- W3GeSi5 in Imm2, -1.6% biaxial strain in the (001) plane: GGA-PBE longest distance from Ge to its first shell of neighbours 2.680 Å, strain normal to the (001) plane 0.647 %
- nickel digermanide in Cmce: r2SCAN meta-GGA longest distance from Ge to its first shell of neighbours 3.062 Å
- PdNiGe2 in Pmc21, -1.5% biaxial strain in the (001) plane: r2SCAN meta-GGA longest distance from Ge to its first shell of neighbours 2.889 Å, strain normal to the (001) plane 1.788 %
- Sn3Si3C2Ge4 in Pmm2, -1% biaxial strain in the (100) plane: r2SCAN meta-GGA longest distance from Ge to its first shell of neighbours 2.567 Å, strain normal to the (100) plane 0.795 %
- GeSiO4 in P21/c, +0.5% uniaxial strain along [010]: GGA-PBEsol longest distance from Ge to its first shell of neighbours 1.898 Å, mean transverse strain -0.156 %
- MgGeSb2 in Pna2_1, ε_biax = +1% in the (001) plane: GGA-PBEsol longest distance from Ge to its first shell of neighbours 2.662 Å, strain normal to the (001) plane -0.701 %
- Ge4SSe3 in Pm, -1% uniaxial strain along [100]: r²SCAN+rVV10 longest distance from Ge to its first shell of neighbours 2.566 Å, mean transverse strain 0.249 %
- GeSc2Se2Te2 in Imm2, at 3 GPa: GGA-PBE longest distance from Ge to its first shell of neighbours 3.066 Å, change in volume -5.251 %
- SiGe7 in Pmm2, +1% biaxial strain in the (100) plane: GGA-PBE longest distance from Ge to its first shell of neighbours 2.519 Å, strain normal to the (100) plane -0.503 %
- ordered NiGe0.5Si0.5 in P2_1/m, -1.2% uniaxial strain parallel to [100]: GGA-PBEsol longest distance from Ge to its first shell of neighbours 2.773 Å, mean transverse strain 0.407 %
- Zn2SnGeN4 in Pc, at 2.5 GPa: GGA-PBE longest distance from Ge to its first shell of neighbours 1.888 Å, change in volume -1.637 %
- NbTi3Si2Ge2 in Pm, ε_biax = -1.5% in the (001) plane: GGA-PBE longest distance from Ge to its first shell of neighbours 2.952 Å, strain normal to the (001) plane 1.458 %
- Zn2GeSiN4 in Pc, ε_biax = +2.25% in the (001) plane: GGA-PBEsol longest distance from Ge to its first shell of neighbours 1.891 Å, strain normal to the (001) plane -1.442 %
- GST-225 in Cm, ε_biax = -1% in the (001) plane: GGA-PBEsol longest distance from Ge to its first shell of neighbours 3.208 Å, strain normal to the (001) plane 0.444 %
- KGe3P3 in Pmc2_1, ε_biax = +2.4% in the (001) plane: DFT-LDA longest distance from Ge to its first shell of neighbours 2.518 Å, strain normal to the (001) plane -2.151 %
- ordered Sn0.5Ge0.5O2 in P2_1/c, ε_biax = -1.6% in the (001) plane: GGA-PBEsol longest distance from Ge to its first shell of neighbours 1.953 Å, strain normal to the (001) plane 1.246 %